Q: What does HSE06 hybrid DFT give for RbLaS2 (R-3m)?
A: The calculated least direct gap is 3.74 eV.

Q: What does DFT (PBE) give for cubic Ti$_{2}$FeBe (Fm$\bar{3}$m)?
A: The magnetic moment is 0.0 μB per atom.